Compound	Symmetry	System	Theory	Remark	Result
double perovskite Ca3WO6	-	(010) facet, top layer O, then O and CaO, from the bulk band edges	DFT (r2SCAN)	-	VBM depth below vacuum 6.61 eV
AsTeSe	C2/m	(20-1) facet, top layer Se, then Te	r2SCAN+rVV10	-	calculated surface band gap 0.33 eV
Y2WO6	P212121	N at the O position, lattice site 4a (0.18 0.64 0.82), growth environment most favourable for its incorporation	r2SCAN with HSE06 band edges	further charges may be stable	E_f(q = +3, E_F = E_VBM) -2.48 eV; E_f(q = +2, E_F = E_VBM) -1.24 eV; E_f(q = +1, E_F = E_VBM) 0.49 eV; E_f(q = 0, E_F = E_VBM) 2.42 eV; E_f(q = -1, E_F = E_VBM) 4.57 eV
YSc3Ir7Ge6	Im-3m	disordered solid solution	DFT (r2SCAN)	-	mean nearest-neighbor Y–Ir bond distance 2.94 Å; mean nearest-neighbor Y–Ge bond distance 2.97 Å; mean nearest-neighbor Sc–Ir bond distance 2.89 Å; mean nearest-neighbor Sc–Ge bond distance 2.94 Å